Calculated properties

1. Si–O bond rupture in SiH3-OH on reaction with H3PO4 in aqueous medium, associative pathway, 3 additional explicit waters, etchant concentration 1 mol/L: LC-ωPBE-D3(BJ)/SMD//B3LYP-D4 (remark: this method missed its lab check) Gibbs energy barrier at 25 °C (largest rise from the reactants or any minimum reached first) 58.0 kJ/mol, log10 of the Eyring rate per bond in s⁻¹ (25 °C, 1 mol/L of etchant) 2.6
2. low-cristobalite SiO2(101) (single-silanol coverage: 4.9 nm⁻²), band of the Si-O stretch of OH bonded to Si (mixed with the motion of the slab's own bonds; bend of OH bonded to Si; the higher in wavenumber of 2 such; one mode per cell) at the reacting site after the step O-H* + HfCl4 → O-HfCl3* + HCl, lateral cell size 1.6 nm²: r²SCAN+rVV10 (remark: such values missed their lab check in r2SCAN+rVV10; the product may have lower forms) harmonic wavenumber 967 cm-1, harmonic wavenumber with D in place of H 944 cm-1
3. formation of SiCl3⁻ and neutral SiCl3 by electron attachment to gas-phase Si2Cl6: PBE0-D3(BJ)//ωB97X-D3(BJ) (remark: not checked against measurements) thermochemical threshold energy at 0 K 0.39 eV
4. glassy AlF3, reaction Al* + 3 F* + Zn(C2H5)2(g) → Al vacancy + AlF2(C2H5)(g) + ZnF(C2H5)(g) at a top Al atom (originally bonded to 5 F), lateral cell area of 1.39 nm²: r²SCAN+rVV10 (remark: this method missed its lab check on which materials etch; one site of one small amorphous model) overall reaction energy per atom removed 4.94 eV
5. HCOOH(ads) → COOH(ads) + H(ads) on the Mo(110) surface: optB88-vdW//rev-vdW-DF2 (remark: not checked against measurements) reaction energy (each species adsorbed separately) -0.34 eV
6. AlN(0001), with NH2 on three in four of the top Al atoms and NH3 on the rest, carrying the product of Ru(tmm)(CO)3 → Ru(tmm)(CO)2* + CO, H2 adsorbed, lateral cell area: 1.00 nm²: r²SCAN+rVV10 (remark: the polar slab has an unscreened field; the precursor's own reaction is doubtful) change in the cell's dipole moment on adsorption (positive if its positive end points outward) 0.01 e Å, zero-point correction to the adsorption energy 0.04 eV, harmonic entropy of adsorption (250 °C, 1 bar) -62 J/(mol K)
7. reaction SiF2(NiPr2)(g) → SiF2(g) + NiPr2(g): B2GP-PLYP-D3(BJ)//ωB97X-D3(BJ) (remark: not checked against measurements) bond dissociation energy at 0 K 2.06 eV
8. the gas-phase dissociative ionization e⁻ + TaCl5(C2H4) → TaCl4(C2H4)⁺ + Cl + 2 e⁻: PBE0-D3(BJ)//ωB97X-D3(BJ) (remark: not checked against measurements) thermochemical threshold energy at 0 K 10.55 eV
9. MoOBr3_ads → MoBr3_ads + O_ads on silicon-terminated Mo3Si(110): r²SCAN+rVV10//rev-vdW-DF2 (remark: this method puts whole depositions too far uphill) reaction energy (each species adsorbed separately) -0.06 eV
10. gas-phase dissociation WO(NMe2)⁻ → W(NMe2) + O⁻: ωB97M-V//ωB97X-D3(BJ) (remark: not checked against measurements; a ground state's spin is unsure) dissociation energy at 0 K 6.91 eV
11. 4H-silicon carbide, B_Si–H_i center, 4H polytype, charge -1, spin 1/2, on the hexagonal site of Si, about C3v symmetry, nucleus: C with 4 Si at 1.88 to 1.91 Å, 4.33 Å from the atom with the most spin, mean of 3 alike: DD-PBE0 on HSE06 geometries isotropic ¹³C hyperfine coupling a 28.4 MHz, axial ¹³C hyperfine coupling b (A∥ = a + 2b) 1.37 MHz, net spin on the atom (in its Voronoi cell) 0.017 electrons
12. bare TiN(100), reaction Ru(tmm)(CO)3 → Ru(tmm)(CO)2* + CO* (Ru(tmm)(CO)3 = tricarbonyl(trimethylenemethane)ruthenium) at a full inhibitor layer of aniline (bound by aniline → C6H6N* + ½ H2; 4.5 per nm²), less one molecule per cell,, 1.78 nm² cell: r²SCAN+rVV10 (remark: not checked against measurements; from a constrained structure, not a true saddle) transition-state energy (relative to the separated reactants) 0.20 eV, activation barrier (from the adsorbed state) 0.63 eV, shift of the transition-state energy by the inhibitor (inhibited less uninhibited surface, each at its best site) 0.97 eV
13. gaseous SbF5, name: antimony pentafluoride: ωB97M-V//ωB97X-D3(BJ) change in the cation's energy on relaxing from the neutral's geometry -1.44 eV, change in the anion's energy on relaxing from the neutral's geometry -1.47 eV
14. the asymmetric 33.6° grain boundary (-2 -13 5)/(-3 -3 2) (Σ33) in CsCl-type IrAl: LAK + Landauer transport (remark: the same calculation in r2SCAN missed its lab check on pure metals' clean boundaries; a lower structure may exist; a form of nearly equal energy has another resistance; may not be converged) specific resistance 10.7 fΩ m², mean electron reflection probability (incident from the (-2 -13 5) grain) 75.5 %, mean electron reflection probability (incident from the (-3 -3 2) grain) 75.0 %, Landauer conductance per area 0.07036 ×10¹⁵ S/m²
15. a shorted capacitor of polar (Pca21) Hf0.5Zr0.5O2 (111) between Ru(0001) electrodes, 6 cation planes thick, ordered alloy, hcp Ru strained to fit the film, abrupt single-domain model, polarization counted from cubic fluorite, with Si in place of all the outermost cations at its top interface, polarized toward the top interface, at the interface that the polarization points away from: r²SCAN+rVV10 (remark: not checked against measurements; the film became distorted at an interface) distance from the film's outermost cations to the electrode's first plane 2.89 Å, buckling of the electrode's first plane 0.15 Å, Bader charge of the nearer half of the electrode 1.41 e/nm², mean Bader charge of the film's outermost O -1.24 e, greatest height of the film's O beyond its outermost cations 0.98 Å
16. w-ZnO:Mg with Mg at 66.7% of cation sites, (0001) film, ε_xx = ε_yy = -3%, single SQS cell (Mg32Zn16O48), lowest unconstrained switching pathway found, 48 f.u. switched: PBEsol (remark: not checked against measurements) switching barrier 64.1 meV per formula unit